Q: What does DFT (PBEsol) give for a tellurium atom occupying a sulfur lattice site (Te_S) (site 1 of 3) in Pb₂SSe in Pm (1/12 substitution)?
A: The substitution energy is 0.49 eV.